First-principles data

| formula | symmetry | method | remark | energy of mixing from Sc2GeSe and Al2GeSe in the P4/mmm structure [meV/atom] |
|---|---|---|---|---|
| ScAl3Ge2Se2 | No. 139 | SevenNet-0 (machine-learned potential) | doubtful | 71.09 |
| ScAlGeSe | No. 119 | SevenNet-0 (machine-learned potential) | doubtful | 10.70 |